DFT results

According to r2SCAN+D3(BJ), C12H12S4 (#14) (under 2 GPa) (remark: without LO-TO splitting) has a highest zone-center phonon frequency of 3131 cm⁻¹.
At the PET-OMAD-S (machine-learned potential) level, Al2Ga2N7Sc3 (#160) (remark: without LO-TO splitting) shows a highest zone-center phonon frequency of 716 cm⁻¹.
According to DFT-HSE06, Mo3Au2 (I4/mmm) (remark: without LO-TO splitting) has a highest zone-center phonon frequency of 286 cm⁻¹.
According to PET-MAD-S 1.6+D3(BJ) (machine-learned potential), CdCl6CsIn (#149) (remark: without LO-TO splitting) has a highest zone-center phonon frequency of 275 cm⁻¹.
According to CHGNet 0.3.0+D3(BJ) (machine-learned potential), La4O8Pt (#65) (remark: without LO-TO splitting) has a highest zone-center phonon frequency of 645 cm⁻¹.
At the DFT-HSE06 level, Al2Ir2MnRhZr2 (#115) (remark: without LO-TO splitting) shows a highest zone-center phonon frequency of 371 cm⁻¹.
According to PET-OMat-S (machine-learned potential), Co5Ni3Ru2 (#156) (remark: without LO-TO splitting) has a highest zone-center phonon frequency of 282 cm⁻¹.
At the DFT-PBEsol level, CdO4V2 (#63) (remark: not the ground state; without LO-TO splitting) shows a highest zone-center phonon frequency of 643 cm⁻¹.
According to PET-OMat-S (machine-learned potential), SSe3TeZn5 (#160) (remark: without LO-TO splitting) has a highest zone-center phonon frequency of 208 cm⁻¹.
At the DFT-r2SCAN level, CdCl6In2Mg (#146) (remark: without LO-TO splitting) shows a highest zone-center phonon frequency of 292 cm⁻¹.
At the PET-OMat-S (machine-learned potential) level, Ti3Au2In (P4/mmm) (remark: without LO-TO splitting) shows a highest zone-center phonon frequency of 233 cm⁻¹.
According to GFN1-xTB (tight binding), Ir7Ti (#225) (remark: without LO-TO splitting) has a highest zone-center phonon frequency of 173 cm⁻¹.
At the DFT-PBEsol level, Au5MgZn2 (#139) (remark: without LO-TO splitting) shows a highest zone-center phonon frequency of 233 cm⁻¹.
According to PET-OMAD-S (machine-learned potential), AgAuGeTe4Zn (#82) (remark: without LO-TO splitting) has a highest zone-center phonon frequency of 208 cm⁻¹.
At the r2SCAN+D3(BJ) level, O6P4S (#14) (under 1 GPa) (remark: without LO-TO splitting) shows a highest zone-center phonon frequency of 976 cm⁻¹.
According to DFT-PBEsol, Hg2P4Sr3 (#12) (remark: without LO-TO splitting) has a highest zone-center phonon frequency of 407 cm⁻¹.